Crystal & Symmetry & Method & Remark & Calculated electronic band gap [eV] & observed \\
\hline
B2 NaCl & Pm$\bar{3}$m & HSE06 & - & 5.43 & NaCl (phase not stated): band gap 8.5 eV (approximate, exciton absorption not clearly separated, optical absorption) \\
Sr2CaAg3Bi4 & P-4m2 & r2SCAN+rVV10 & - & 0.00 & - \\
ordered FeSe$_{1.5}$S$_{0.5}$ & Pm & HSE06 & - & 1.61 & - \\
Sr7YbIr2O12 & R32 & HSE06 & - & 0.00 & - \\
C$_{13}$H$_{9}$CdN$_{5}$S$_{5}$ & P$\bar{1}$ & HSE06 & - & 3.26 & - \\
alpha-Zr2O(PO4)2 & C2/m & HSE06 & - & 6.05 & - \\
barium protactinium oxide BaPa$_{4}$O$_{10}$ & I4/mmm & HSE06 & - & 0.00 & - \\
YbS2Cl2 & P-1 & HSE06 & - & 0.00 & - \\
lithium protactinium chloride Li$_{2}$PaCl$_{6}$ & P4$_{2}$/mnm & HSE06 & - & 3.43 & - \\
strontium silver zinc fluoride SrAg$_{2}$ZnF$_{8}$ & P$\bar{1}$ & HSE06 & - & 2.90 & - \\
potassium thallium dysprosium iodide K$_{2}$TlDyI$_{6}$ & R3 & r2SCAN+rVV10 & 4f levels left out & 3.36 & - \\
intermetallic Mg$_{4}$Pd$_{15}$Bi & P4/mmm & r²SCAN & - & 0.00 & - \\